Q: What does PET-MAD-S 1.6+D3(BJ) (machine-learned potential) give for HgZnSi2P4 (I-4, No. 82)?
A: The VRH shear modulus G is 47.47 GPa, the Young's modulus (Voigt–Reuss–Hill average) is 119.9 GPa, the C11 is 127.4 GPa, the C12 is 63.11 GPa, the C13 is 64.06 GPa and the C33 is 122.2 GPa.